Calculations on NH₃ on the (321) surface of molybdenum precovered with 6.3 iodine atoms per nm² (1.11 nm² surface supercell) with rev-vdW-DF2 yield a minimum adsorbate–surface N–Mo distance of 2.28 Å and an internal N-H bond length of the adsorbate of 1.03 Å.